Simulation summary

r2SCAN+rVV10 run on GdIn16VAs6Se36 (P1) finished: formation enthalpy = -0.57 eV per atom
hybrid DFT (HSE06) run on Cs2Ga2Te3S (C2/c, no. 15) finished: formation enthalpy = -0.92 eV per atom
DFT (r2SCAN) run on Cs3Na2Ti8O18 (C2/m, no. 12) finished: formation enthalpy = -3.00 eV per atom
DFT (r2SCAN) run on Ta2Nb2InC2 (P-3m1), no spin finished: formation enthalpy = -0.60 eV per atom